Calculated properties

We ran PBEsol on SrPbSe2 [P4/mmm, no. 123] and found that its wavenumber of the lowest-lying optical phonon at the Brillouin zone centre (negative if imaginary) is 39.06 1/cm. When NiCu4Al2 [Cm, no. 8] is calculated with SevenNet-0 (machine-learned potential), the wavenumber of the lowest-lying optical phonon at the Brillouin zone centre (negative if imaginary) is 96.64 1/cm. We ran PBEsol on Hf3N [P6322, no. 182] and found that its wavenumber of the lowest-lying optical phonon at the Brillouin zone centre (negative if imaginary) is 83.06 1/cm. We ran MACE-MPA-0 (machine-learned potential) on La6NbO12 [R-3] and found that its wavenumber of the lowest-lying optical phonon at the Brillouin zone centre (negative if imaginary) is 70.84 1/cm. We ran MACE-MPA-0 (machine-learned potential) on Ag5Al2 [R-3m] and found that its wavenumber of the lowest-lying optical phonon at the Brillouin zone centre (negative if imaginary) is 33.19 1/cm. We ran PET-OMat-S (machine-learned potential) on La2BiS [R-3m, no. 166] and found that its wavenumber of the lowest-lying optical phonon at the Brillouin zone centre (negative if imaginary) is 90.05 1/cm. When Ca2Cu3O5 [Cmmm, no. 65] is calculated with SevenNet-l3i5 (machine-learned potential), the wavenumber of the lowest-lying optical phonon at the Brillouin zone centre (negative if imaginary) is 27.45 1/cm. When CoPdCuSn [P3m1, no. 156] is calculated with PBEsol, the wavenumber of the lowest-lying optical phonon at the Brillouin zone centre (negative if imaginary) is 116.9 1/cm. We ran PBEsol on Mg4Rh2PtAu [R-3m, no. 166] and found that its wavenumber of the lowest-lying optical phonon at the Brillouin zone centre (negative if imaginary) is 78.48 1/cm. We ran PBEsol on Mg4Pd5Cu [P4/mmm] and found that its wavenumber of the lowest-lying optical phonon at the Brillouin zone centre (negative if imaginary) is 62.23 1/cm. When In2AlAs3 [P-3m1, no. 164] is calculated with PBEsol, the wavenumber of the lowest-lying optical phonon at the Brillouin zone centre (negative if imaginary) is 48.74 1/cm. We ran MACE-MPA-0 (machine-learned potential) on Ti6WO12 [R-3, no. 148] and found that its wavenumber of the lowest-lying optical phonon at the Brillouin zone centre (negative if imaginary) is 97.84 1/cm. We ran PET-MAD-S 1.6 (machine-learned potential) on YZrZn2 [Fm-3m] and found that its wavenumber of the lowest-lying optical phonon at the Brillouin zone centre (negative if imaginary) is 123.8 1/cm. When CaPdZnGa [R3m, no. 160] is calculated with PBEsol, the wavenumber of the lowest-lying optical phonon at the Brillouin zone centre (negative if imaginary) is 75.69 1/cm. When Mg3Hf2 [R-3m] is calculated with PBEsol, the wavenumber of the lowest-lying optical phonon at the Brillouin zone centre (negative if imaginary) is 61.74 1/cm. We ran PBEsol on LaHfNbN3 [P21/m, no. 11] and found that its wavenumber of the lowest-lying optical phonon at the Brillouin zone centre (negative if imaginary) is 99.59 1/cm. When CoNi3 [R-3m, no. 166] is calculated with MACE-MPA-0 (machine-learned potential), the wavenumber of the lowest-lying optical phonon at the Brillouin zone centre (negative if imaginary) is 106.2 1/cm. When Ba2NiZn [R3m] is calculated with SevenNet-0 (machine-learned potential), the wavenumber of the lowest-lying optical phonon at the Brillouin zone centre (negative if imaginary) is 48.31 1/cm. When In2AlPSb2 [I-4m2] is calculated with PBEsol, the wavenumber of the lowest-lying optical phonon at the Brillouin zone centre (negative if imaginary) is 46.75 1/cm. When Co3AgCu3 [R3m] is calculated with PET-OMat-S (machine-learned potential), the wavenumber of the lowest-lying optical phonon at the Brillouin zone centre (negative if imaginary) is 41.51 1/cm. When Bi2SSeI2 [Pm, no. 6] is calculated with rVV10, the wavenumber of the lowest-lying optical phonon at the Brillouin zone centre (negative if imaginary) is 38.68 1/cm. When W8Cr [I4/mmm, no. 139] is calculated with PET-OMat-S (machine-learned potential), the wavenumber of the lowest-lying optical phonon at the Brillouin zone centre (negative if imaginary) is 116.4 1/cm. When YTi6Sn4 [R-3m, no. 166] is calculated with PET-OMat-S (machine-learned potential), the wavenumber of the lowest-lying optical phonon at the Brillouin zone centre (negative if imaginary) is 67.24 1/cm. We ran rVV10 on MgZnBi [C2/m, no. 12] and found that its wavenumber of the lowest-lying optical phonon at the Brillouin zone centre (negative if imaginary) is 31.85 1/cm. We ran PBEsol on BaScCuSe3 [P21/m] and found that its wavenumber of the lowest-lying optical phonon at the Brillouin zone centre (negative if imaginary) is 49.05 1/cm. When PtAgBi2 [P-3m1, no. 164] is calculated with PBEsol, the wavenumber of the lowest-lying optical phonon at the Brillouin zone centre (negative if imaginary) is 75.56 1/cm. When YNi6Ge6 [P6/mmm, no. 191] is calculated with PET-OMat-S (machine-learned potential), the wavenumber of the lowest-lying optical phonon at the Brillouin zone centre (negative if imaginary) is -48.90 1/cm. We ran PBEsol on SrAg2Zn [R3m, no. 160] and found that its wavenumber of the lowest-lying optical phonon at the Brillouin zone centre (negative if imaginary) is 58.53 1/cm. When Sr2CaZn9 [C2/m] is calculated with PBEsol (remark: doubtful: it relaxed to a cell whose proportions differ from the given one's by over 8%), the wavenumber of the lowest-lying optical phonon at the Brillouin zone centre (negative if imaginary) is 66.70 1/cm. We ran PBEsol on Rh3BSn [P4/mbm, no. 127] and found that its wavenumber of the lowest-lying optical phonon at the Brillouin zone centre (negative if imaginary) is 67.95 1/cm. We ran r2SCAN on SrAg2GaSi [I4mm, no. 107] and found that its wavenumber of the lowest-lying optical phonon at the Brillouin zone centre (negative if imaginary) is 65.04 1/cm. We ran PBEsol on TaAsO5 [P4/n, no. 85] and found that its wavenumber of the lowest-lying optical phonon at the Brillouin zone centre (negative if imaginary) is 75.73 1/cm.